Simulation summary

| Formula | Space group | System | Functional | Remark | Result |
|---|---|---|---|---|---|
| Ba4Sr3Ca2 | C2/m | (110) surface, 12.5 Å film | r2SCAN | doubtful | DOS near EF (about ±0.2 eV) 1.360 states/eV per atom |
| TiMo3Ga2C2 | P3m1, no. 156 | (11-20)-oriented surface, thickness t = 7.6 Å | MS1 | - | DOS near EF (about ±0.2 eV) 0.602 states/eV per atom |
| Mg5La4Y | P4/mmm, no. 123 | - | r2SCAN | - | DOS near EF (about ±0.2 eV) 1.078 states/eV per atom |
| Fe2Rh3Cu | P-3m1, no. 164 | (10-10)-oriented surface, thickness t = 10.8 Å | HSE06 | - | DOS near EF (about ±0.2 eV) 0.329 states/eV per atom; spin polarization ratio near the Fermi energy -43.10 %; largest atomic spin magnetic moment 3.678 Bohr magnetons |
| Hf2Te3 | R-3 | (11-20) surface, 10.3 Å film | PBEsol | - | DOS near EF (about ±0.2 eV) 0.427 states/eV per atom |
| Zr5Ti4Ir4 | I4/m | (101) surface, 7.9 Å film | r2SCAN | - | DOS near EF (about ±0.2 eV) 0.966 states/eV per atom |
| Mg4Zn3 | P63/m | (0001) surface, 4.6 Å film | r2SCAN | doubtful: the k-mesh, or the interpolation on it, may be too coarse | DOS near EF (about ±0.2 eV) 0.260 states/eV per atom |
| CaPdNiP2 | - | film with its surfaces parallel to the (100) planes, t ≈ 8 Å, outermost Ca atoms replaced with La | r2SCAN | - | DOS near EF (about ±0.2 eV) 0.358 states/eV per atom |
| TiCo2Al | - | film with its surfaces parallel to the (100) planes, ~9 Å thick, indexed on the ordered crystal's axes | r2SCAN | doubtful: the cells may be in different spin or electronic states, so their differences needn't come from the stated change | DOS near EF (about ±0.2 eV) 0.935 states/eV per atom |
| CaY2As2 | P4/mbm | - | PBEsol | - | DOS near EF (about ±0.2 eV) 0.291 states/eV per atom |
| MoCo2Al | P4/mmm | (110) surface, 9.5 Å film | LDA | - | DOS near EF (about ±0.2 eV) 0.904 states/eV per atom |
| Y5AuSe4 | I4/m, no. 87 | (100)-oriented surface, thickness t = 4.5 Å | HSE06 | doubtful | DOS near EF (about ±0.2 eV) 0.519 states/eV per atom |
| AlSn4 | - | film with its surfaces parallel to the (001) planes, t ≈ 13 Å, outermost Sn atoms replaced with Pb | SG4 | - | DOS near EF (about ±0.2 eV) 0.451 states/eV per atom |
| Sr2Pd | I4/mcm, no. 140 | (101)-oriented surface, thickness t = 5.1 Å | PBEsol | - | DOS near EF (about ±0.2 eV) 0.552 states/eV per atom |
| V2MoFe | Fm-3m, no. 225 | (110)-oriented surface, thickness t = 4.1 Å | PBEsol | - | DOS near EF (about ±0.2 eV) 1.337 states/eV per atom |
| Y3NiIn2Ga3 | P-62m, no. 189 | - | HISS | - | DOS near EF (about ±0.2 eV) 0.291 states/eV per atom |
| Ta3V | Fm-3m | (110) surface, 4.5 Å film | MVS | - | DOS near EF (about ±0.2 eV) 1.374 states/eV per atom |
| TiMoAlC | P63mc | (11-20) surface, 7.5 Å film | PBEsol | - | DOS near EF (about ±0.2 eV) 0.598 states/eV per atom |
| MoNiB2 | - | film with its surfaces parallel to the (001) planes, ~13 Å thick, indexed on the ordered crystal's axes | HSE12 | - | DOS near EF (about ±0.2 eV) 0.166 states/eV per atom |
| Sc3AsTe2 | C2/c, no. 15 | (010)-oriented surface, thickness t = 18.0 Å | HSE06 | - | DOS near EF (about ±0.2 eV) 0.510 states/eV per atom |
| SrPd2Al | P63/mmc | (10-10) surface, 3.8 Å film | r2SCAN | - | DOS near EF (about ±0.2 eV) 0.578 states/eV per atom |
| BaAuIn2Ge | I4mm, no. 107 | (100)-oriented surface, thickness t = 4.7 Å | PBEsol | - | DOS near EF (about ±0.2 eV) 0.527 states/eV per atom |
| LaRuFeP2 | I-4m2, no. 119 | (100)-oriented surface, thickness t = 9.8 Å | r2SCAN | - | DOS near EF (about ±0.2 eV) 0.626 states/eV per atom |
| Sc3Ir2Ga4 | - | film with its surfaces parallel to the (001) planes, ≈14-Å-thick layer with the outermost Ga substituted by Pb, indices in the ordered crystal's lattice basis | r2SCAN | - | DOS near EF (about ±0.2 eV) 0.367 states/eV per atom |
| TaRh3 | R-3m, no. 166 | (0001)-oriented surface, thickness t = 4.4 Å | r2SCAN | - | DOS near EF (about ±0.2 eV) 1.019 states/eV per atom |
| PdAg | P-6m2, no. 187 | (11-20)-oriented surface, thickness t = 7.0 Å | HSE06 | - | DOS near EF (about ±0.2 eV) 0.366 states/eV per atom |
| Pd8SbSe2 | C2/m, no. 12 | (110)-oriented surface, thickness t = 7.7 Å | HISS | - | DOS near EF (about ±0.2 eV) 0.345 states/eV per atom |
| AsP | P2/m | - | optB88-vdW | - | DOS near EF (about ±0.2 eV) 0.150 states/eV per atom |
| LuFeNO | P4/mmm | - | TM | - | DOS near EF (about ±0.2 eV) 0.613 states/eV per atom; average band velocity magnitude at EF 2.155 10⁵ m/s; spin polarization ratio near the Fermi energy -76.22 %; largest atomic spin magnetic moment 3.460 Bohr magnetons |
| Co2PdNi2 | R-3m | (10-11) surface, 4.4 Å film | TM | - | DOS near EF (about ±0.2 eV) 1.104 states/eV per atom; spin polarization ratio near the Fermi energy -70.93 %; largest atomic spin magnetic moment 1.922 Bohr magnetons |
| Pt7ZnSi2 | I4/mmm, no. 139 | - | LDA | - | DOS near EF (about ±0.2 eV) 0.412 states/eV per atom |
| Mg2LaPd | Cmcm, no. 63 | - | r2SCAN | - | DOS near EF (about ±0.2 eV) 0.543 states/eV per atom |